Calculated properties

At the HISS level, CuCd2 in Fm-3m shows a computed band gap of 0.00 eV.
At the DD-RSH-CAM+SOC level, ZnInGaSe2STe in P1 shows a computed band gap of 2.26 eV.